Simulation summary

LaNiRhAs2 (P4/nmm) was studied in phonons alone in r2SCAN, at 300 K, where its mean free path of conduction electrons at room temperature with the r2SCAN meta-GGA equals 3.5 nm.
SnTe2 (P-3m1) was studied in PBEsol, where its formation energy from the elements equals -0.13 eV/atom.
Cd(IO3)2 (P21) was studied in PBEsol, for one domain at 0 K, where its magnitude of the longitudinal piezoelectric coefficient d33 along c equals 0.0 pC/N.
Within r2SCAN+rVV10, Sr3InGeN2 (P2_1/m) is found to have a spin polarization of the current (negative for minority spin) of 0.0 %, a root-mean-square Fermi speed ⟨v_F²⟩^(1/2) of 4.52 10⁵ m/s, a lowest plasma frequency ωp along any direction of 0.52 eV, a product of bulk resistivity and electron mean free path of 38.0 10⁻¹⁶ Ω m², a resistivity–mean free path product along the most favorable axis of 13.7 10⁻¹⁶ Ω m² and a ρ × λ (worst-case axis) of 487.1 10⁻¹⁶ Ω m².